Calculated properties

| formula | space group | system | functional | remark | result | experiment |
|---|---|---|---|---|---|---|
| ordered NiGe0.25Si1.75 | P-43m | - | DFT-r2SCAN | - | shear modulus G 54 GPa; Young's modulus (Y) 146 GPa | - |
| iridium platinum germanide IrPt5Ge3 | I-4m2 | (001)-oriented surface | RPBE | on (001), next to Ge and Pt | RPBE energy barrier for dissociative chemisorption of O2(g) 0.25 eV; dissociation barrier of adsorbed O2 (RPBE) 0.48 eV; RPBE transition-state energy for O2 dissociation 0.25 eV; RPBE dissociative adsorption energy of O2 (adjacent fragments) -1.46 eV | - |
| Si16O31 | P312 | - | DFT-HSE06 | - | theoretical minimum direct energy gap 6.58 eV | - |
| ZnBeF4 | P3121 | - | DFT-r2SCAN | - | bulk modulus K 13 GPa | - |
| ScCrO3 | R-3 | - | DFT-HSE06 | - | theoretical band gap Eg 4.79 eV | - |
| Nb-Re-Os compound Nb3ReOs | R-3m | - | DFT-r2SCAN | - | ΔEf -0.32 eV per atom | - |
| Bi4Nb10TcTeO36 | P1 | - | DFT-r2SCAN | - | Young's modulus (Y) 162 GPa | - |
| calcium germanide CaGe | Cmcm | - | DFT-r2SCAN | - | V/N 24.6 A^3/atom | - |
| Al4O2(BO4)(BO3) | Cmc21 | - | DFT-HSE06 | - | theoretical minimum direct energy gap 7.31 eV | - |
| manganese copper germanide MnCuGe | P-62m | - | DFT-r2SCAN | - | density ρ 7.28 g/cm^3; energy relative to competing phases 9 meV/atom; energy of cohesion 3.78 eV per atom; N(EF) 0.24 per eV per atom | - |
| CsNaLi6Si8O20 | Pm | - | r2SCAN+rVV10 | with most of the surface rearranged | fraction of the Wulff shape covered by the predominant {hkl} family 69 % | - |
| scandium carbide Sc2C | R-3m | - | DFT-r2SCAN | - | theoretical band gap Eg 0.00 eV | - |
| La5Ge3 | P63/mcm | - | DFT-r2SCAN | - | ΔEf -0.81 eV per atom | - |
| Rb3W2Si2N8 | P-4m2 | - | DFT-r2SCAN | - | V/N 18.3 A^3/atom | - |
| MgHf(BO3)2 | R-3 | (10-14) surface | DFT-r2SCAN | - | surface energy per unit area 1.05 J m-2 | - |
| niobium technetium oxide NbTcO4 | Pbcn | (001)-oriented surface | DFT-r2SCAN | - | surface energy per unit area 1.43 J m-2 | - |
| Ag2SnCl6 | R-3 | (10-17) surface | r2SCAN+rVV10 | - | surface energy per unit area 0.19 J m-2 | - |
| cobalt boride Co2B | Fddd | - | DFT-r2SCAN | - | net magnetic moment μ 0.92 μB/atom | Co2B (I4/mcm): saturation moment per atom 0.507 μB (printed per 3d atom) |
| Zn2ScTi2TaO10 | Pbcm | (100) surface | DFT-r2SCAN | - | surface energy per unit area 1.08 J m-2 | - |
| vanadium oxide V2O5 | P21/c | - | r2SCAN+U | - | bulk modulus K 33 GPa | V2O5 (Pmmn): bulk modulus 50 GPa |
| CaNi3ZnC | P6/mmm | - | DFT-r2SCAN | −1.70 eV and −1.60 eV on other faces | DFT-r2SCAN adsorption energy of atomic oxygen -1.23 eV | - |
| vanadium oxide V5O12 | P21/c | - | r2SCAN+U | - | shear modulus G 34 GPa; Young's modulus (Y) 83 GPa | - |
| NaCuHgHfO4 | P2/c | Ni dopant on a Cu site (Ni_Cu) | r2SCAN, against HSE06's band edges | - | donor depth below Ec 2.25 eV; acceptor ionisation energy (EA − EV) 2.30 eV; energy separation between the deepest defect level and the nearest band edge 0.87 eV; photon energy at the acceptor emission maximum 1.89 eV; classical barrier for nonradiative carrier capture 2.43 eV | - |
| ZnGaAlGeP4 | I-4 | - | r2SCAN+rVV10 | - | shear modulus G 55 GPa; Young's modulus (Y) 136 GPa | - |
| tantalum nickel sulfide Ta2NiS6 | Cmc21 | - | r2SCAN+rVV10 | - | barrier height for layer gliding 3.54 meV Å⁻²; sliding energy barrier (higher value if there are two interlayer gaps) 3.54 meV Å⁻² | - |
| Ba4As2Te | I-42d | - | DFT-HSE06 | - | theoretical minimum direct energy gap 1.76 eV | - |
| Zr-W-Re compound Zr4W3Re5 | Amm2 | (011)-oriented surface | DFT-r2SCAN | - | surface energy per unit area 2.91 J m-2 | - |
| beta-SnSe | - | - | QSGW | - | theoretical band gap Eg 0.80 eV | SnSe (Pnma): band gap 0.86 eV (300 K, indirect) |
| IrTa7Nb7ReO40 | P1 | - | r2SCANh | - | V/N 17.4 A^3/atom | - |
| SmTc2Ge2 | I4/mmm | - | DFT-r2SCAN | - | V/N 18.5 A^3/atom | - |
| palladium hafnium sulfide PdHf2S4 | C2/m | interstitial H (H_i) | the study of a defect (r2SCAN, against HSE06's band edges) | - | formation energy of the defect with the Fermi level at mid-gap, under growth conditions that favour it 1.28 eV | - |
| Mn-Fe-Co compound Mn3FeCo4 | R-3m | - | DFT-r2SCAN | - | net magnetic moment μ 2.14 μB/atom | - |